Simulation summary

Within B3LYP-D4/C-PCM with no outer waters, aqueous [MoO2(C6H5O)(OH)(H2O)2] (distorted octahedral, singlet, ligand bound by 1 phenolic O; ligand, in any protonation state: phenolate) is found to have a bond length from Mo to the ligand's phenolic O of 1.933 Å, a r(Mo-oxo) of 1.709 Å, a Mo–OOH distance of 1.931 Å, a shortest molybdenum–water bond length of 2.373 Å and a length of the longest molybdenum–water bond of 2.383 Å.